{"compound": "initially bare Ge(100), with buckled dimers (p(2×2)), after adsorbing 9.4 Br per nm²", "system": "1.28 nm² cell", "method": "r²SCAN+rVV10", "remark": "a rebuilt layer, which a real surface needn't reach; from a provisional projection", "mean ICOHP for Br-Ge pairs where the added Br binds to 1 Ge [eV]": -5.69, "mean ICOBI per Br–Ge bond, added Br with 1 Ge neighbours": 0.90}